Calculated properties

At the DFT (r2SCAN) level, hexagonal AuYO2 (P63/mmc) shows a mass density of 9.190 g cm⁻³, an average nearest-neighbor distance ⟨dNN⟩ of 2.361 Å, a lattice parameter a of 3.492 Å, a c-axis lattice parameter of 10.88 Å and an Au-site bond length averaged over the 6 nearest neighbours of 2.613 Å.
At the DFT (r2SCAN) level, rhombohedral BaScB2O6 (R-3) shows a formation energy per atom of -2.92 eV atom⁻¹.